At the r2SCAN level, the substitutional Rh-F pair (both on Cu sites) in copper (Fm-3m, cubic) (108-site supercell, 2.97 Å apart, on lattice sites 2.53 Å apart, sharing no host neighbours) shows a minimum F-Cu distance of 2.18 angstrom and an offset Δr(F) from the lattice site of 0.57 angstrom.